Calculated properties

1. In5AlP4Sb2 [Pmm2], In_{P}^0 (site 1 of 3), 24-atom cell: r²SCAN average nearest-neighbor outward relaxation at the defect site 0.175 Å, largest displacement magnitude among host-lattice atoms 0.306 Å
2. Y6SiTe3S2 [C2/m], Si_{Te}^0 (site 2 of 2), 36-atom cell: r²SCAN average nearest-neighbor outward relaxation at the defect site -0.231 Å, largest displacement magnitude among host-lattice atoms 0.251 Å
3. Y6As2PS3 [P-1], v_{As}^0, 36-atom cell: r²SCAN average nearest-neighbor outward relaxation at the defect site 0.044 Å, largest displacement magnitude among host-lattice atoms 0.078 Å
4. Hf2ZrC2N [P-3m1], N_{C}^0, 24-atom cell: r²SCAN average nearest-neighbor outward relaxation at the defect site 0.009 Å, largest displacement magnitude among host-lattice atoms 0.024 Å
5. Ta2NbW3 [Cmmm], neutral Nb-on-W antisite (next to 2 Nb and 6 Ta), 36-atom cell: r²SCAN average nearest-neighbor outward relaxation at the defect site 0.022 Å, largest displacement magnitude among host-lattice atoms 0.026 Å
6. Ta2Ru [Cmcm], Ru_{Ta}^0 (next to 6 Ru and 8 Ta), 36-atom cell: r²SCAN average nearest-neighbor outward relaxation at the defect site 0.002 Å, largest displacement magnitude among host-lattice atoms 0.128 Å
7. AgCu7 [Cmmm], v_{Ag}^0, 32-atom cell: r²SCAN average nearest-neighbor outward relaxation at the defect site -0.075 Å, largest displacement magnitude among host-lattice atoms 0.086 Å
8. Mo2CoAl9 [P1], v_{Al}^0 (site 5 of 5), 36-atom cell: r²SCAN average nearest-neighbor outward relaxation at the defect site -0.039 Å, largest displacement magnitude among host-lattice atoms 0.139 Å
9. Sc4Os7Ge6 [Im-3m], neutral Os vacancy (6-fold site), 34-atom cell: r²SCAN average nearest-neighbor outward relaxation at the defect site 0.061 Å, largest displacement magnitude among host-lattice atoms 0.071 Å
10. MgCdZnSe3 [P63mc], Zn_{Cd}^0, 36-atom cell: r²SCAN average nearest-neighbor outward relaxation at the defect site -0.160 Å, largest displacement magnitude among host-lattice atoms 0.195 Å
11. Ru2Pt5AgAl7 [Cm], v_{Ru}^0 (site 1 of 2), 45-atom cell: r²SCAN average nearest-neighbor outward relaxation at the defect site -0.029 Å, largest displacement magnitude among host-lattice atoms 0.459 Å
12. TiPt2S2Se4 [P-3m1], neutral Ti-on-Pt antisite, 36-atom cell: r2SCAN+D3(BJ) average nearest-neighbor outward relaxation at the defect site 0.070 Å, largest displacement magnitude among host-lattice atoms 0.092 Å
13. V2AuS4 [Imm2], Au_{S}^0 (3-fold site), 35-atom cell: r²SCAN average nearest-neighbor outward relaxation at the defect site 0.070 Å, largest displacement magnitude among host-lattice atoms 0.092 Å
14. CuTi4InSe8 [I-4m2], v_{Se}^0 (next to 1 Cu and 3 Ti), 28-atom cell: r²SCAN average nearest-neighbor outward relaxation at the defect site -0.611 Å, largest displacement magnitude among host-lattice atoms 1.827 Å
15. alpha-cristobalite germania [P41212], v_{Ge}^0, 24-atom cell: r²SCAN average nearest-neighbor outward relaxation at the defect site -0.392 Å, largest displacement magnitude among host-lattice atoms 0.752 Å
16. W2CrS4Se2 [P3m1], Se_{W}^0 (site 2 of 2), 36-atom cell: r2SCAN+rVV10 average nearest-neighbor outward relaxation at the defect site 0.075 Å, largest displacement magnitude among host-lattice atoms 0.126 Å
17. Mg6CdZnS8 [P4/mmm], Cd_{Mg}^0 (site 1 of 3), 32-atom cell: r²SCAN average nearest-neighbor outward relaxation at the defect site 0.053 Å, largest displacement magnitude among host-lattice atoms 0.061 Å
18. Ta3AlB8 [P6/mmm], v_{Al}^0, 48-atom cell: r²SCAN average nearest-neighbor outward relaxation at the defect site -0.004 Å, largest displacement magnitude among host-lattice atoms 0.050 Å
19. Cu7P [Fm-3m], v_{Cu}^0 (next to 10 Cu and 2 P), 32-atom cell: r²SCAN average nearest-neighbor outward relaxation at the defect site -0.040 Å, largest displacement magnitude among host-lattice atoms 0.142 Å
20. Mg9LaY2 [C2/m], v_{Mg}^0 (site 1 of 3), 36-atom cell: r²SCAN average nearest-neighbor outward relaxation at the defect site -0.092 Å, largest displacement magnitude among host-lattice atoms 0.103 Å
21. Cd2Zn5Te7 [R3m], v_{Te}^0 (site 4 of 7), 42-atom cell: r²SCAN average nearest-neighbor outward relaxation at the defect site -0.422 Å, largest displacement magnitude among host-lattice atoms 0.709 Å
22. LaYS2 [R-3m], v_{La}^0, 28-atom cell: r²SCAN average nearest-neighbor outward relaxation at the defect site -0.006 Å, largest displacement magnitude among host-lattice atoms 0.035 Å
23. FePt4Ni3 [I4/mmm], v_{Fe}^0, 32-atom cell: r²SCAN average nearest-neighbor outward relaxation at the defect site -0.023 Å, largest displacement magnitude among host-lattice atoms 0.032 Å
24. ScZnGaO4 [R3m], v_{Zn}^0, 28-atom cell: r²SCAN average nearest-neighbor outward relaxation at the defect site 0.175 Å, largest displacement magnitude among host-lattice atoms 0.210 Å